Ba₃ZrTi₂O₉ in Amm2 / PBEsol / maximum distance from Ti to its first-shell neighbors: 2.032 Å
Cd₃HfRh₈ in P3m1 / AM05 / DOS within ~0.4 eV of EF: 0.765 states/eV per atom
Hf₅Ni₃ in P4/mmm / PET-OMat-S (machine-learned potential) (remark: without LO-TO splitting) / highest-frequency Γ mode without LO–TO splitting: 152 cm⁻¹
FeIr₇ in Fm3̄m / PBEsol (remark: not the ground state) / DOS within ~0.2 eV of EF: 1.085 states/eV per atom / near-EF spin polarization: 26.14 % / highest spin moment of any atom: 2.636 μB
ReSn₃S₆Se₂ in Pm / rev-vdW-DF2 / formation energy from the elements: -0.4 eV atom⁻¹
VWRu₂Ni₄Si₁₀ in C2 / HSE06 / DOS within ~0.4 eV of EF: 0.168 states/eV per atom
PtCuNi in P3m1 / N12 / mean atomic volume: 13 Å3/atom
KFeO3 in R-3 / TASK / magnetic moment per atom: 0.0 μB per atom
CdSbSe2Cl in C2/m / MACE-MPA-0 (machine-learned potential) / lowest q = 0 optical phonon frequency ν_opt (minus sign if imaginary): 25.03 cm⁻¹
CuBaOH in P4/nmm / MACE-MPA-0 (machine-learned potential) / formation energy from the elements: -1.2 eV atom⁻¹
CrPtGa in P3m1 / rMGGAC / DOS within ~0.2 eV of EF: 0.363 states/eV per atom / near-EF spin polarization: 38.13 % / highest spin moment of any atom: 3.806 μB
ordered Sn₀.₈Ge₀.₂Te in I4, +3% biaxial (001) strain at constant perpendicular cell length / r2SCAN / electron effective mass: 0.22 m_0